| compound | space group | case | theory | remark | result |
|---|---|---|---|---|---|
| BaZn(CO₃)₂ | No. 148 | - | HSE06 | - | calculated direct band gap 5.81 eV |
| CsBrF4 | Immm | - | r2SCAN+rVV10 | - | magnetic moment 0.00 μ_B/atom |
| lithium iron chromium oxide Li₅Fe₅Cr₂O₁₂ | No. 5 | - | r2SCAN | - | max. atomic moment 3.83 Bohr magnetons; magnetization 0.00 T; FM stabilisation energy against the most favourable competing order -57 meV per magnetic atom |
| terbium nickel boride TbNi₁₂B₆ | No. 166 | - | r2SCAN | - | modulus of rigidity 105.9 GPa; Young's modulus E 273 GPa |
| nickel gallium oxide NiGaO₃ | No. 2 | - | r2SCAN+U | - | max. atomic moment 1.03 Bohr magnetons; magnetization 0.00 T; FM stabilisation energy against the most favourable competing order -3 meV per magnetic atom |
| Si₂BP | No. 9 | - | r2SCAN+rVV10 | - | formation energy -0.13 eV atom⁻¹ |
| Sc₂OSe₂ | No. 12 | - | HSE06 | - | calculated VBM–CBM gap 1.97 eV |
| lanthanum thorium silicide La₃Th₃Si₄ | No. 38 | (010) face | r2SCAN | - | workfunction 2.66 eV |
| Sb₂TeS₂ | No. 12 | - | r2SCAN+rVV10 | - | formation energy -0.22 eV atom⁻¹ |
| iron boride Fe₂B₇ | No. 55 | - | r2SCAN | - | calculated density 4.83 g/cm³; formation energy ΔEcp relative to the most competing phases 15 meV atom⁻¹; energy of cohesion 5.95 eV atom⁻¹; density of states at the Fermi level 0.17 per eV per atom |
| Y2MoO6 | P42/mnm | - | the RPA on a reaction (on r2SCAN's orbitals, with some energies from r2SCAN) | from its rivals | mean discharge potential against lithium with a lower cut-off of 0.05 V from the random-phase approximation (RPA) 1.62 V |
| Sc3TiO6 | R-3 | - | the RPA on a reaction (on r2SCAN's orbitals, with some energies from r2SCAN) | from its rivals | mean discharge potential against lithium with a lower cut-off of 0.05 V from the random-phase approximation (RPA) 0.87 V |
| Ruddlesden–Popper Sr₃V₂O₇ | - | - | HSE06 | - | magnetic moment 0.00 μ_B/atom |
| intermetallic YNi₄Ga₆ | No. 187 | - | r2SCAN | - | calculated VBM–CBM gap 0.00 eV |
| NaBa₄B₃N₆ | No. 229 | - | AFQMC on cohesion (against r2SCAN) | - | cohesive energy correction ΔE_coh from AFQMC -0.08 eV atom⁻¹ |
| cobalt germanide Co₈Ge | No. 139 | - | r2SCAN | - | formation energy 0.03 eV atom⁻¹ |
| AlGeS | R-3m | - | r2SCAN | - | magnetic moment 0.00 μ_B/atom |
| calcium tungsten molybdenum oxide Ca₂WMoO₈ | No. 82 | - | r2SCAN | - | magnetic moment 0.00 μ_B/atom |
| hafnium titanium carbide Hf₄TiC₅ | No. 87 | - | r2SCAN | - | bulk modulus B 246 GPa |
| hexagonal antiperovskite Ba₃SbN | No. 194 | (101̄0) face | r2SCAN+rVV10 | - | VBM depth below vacuum 3.26 eV |
| MgAl10O16 | Cm | - | r2SCAN | - | magnetic moment 0.00 μ_B/atom |
| MgZr2Ag | P4mm | - | r2SCAN | - | H₂ uptake by weight in the first reaction step 0.64 % |
| intermetallic YNi₆Zn₆ | No. 71 | - | r2SCAN | - | atomic volume 13.1 Å³ per atom |
| VSi₂O₆ | No. 15 | - | r2SCAN+U | - | calculated direct band gap 1.05 eV |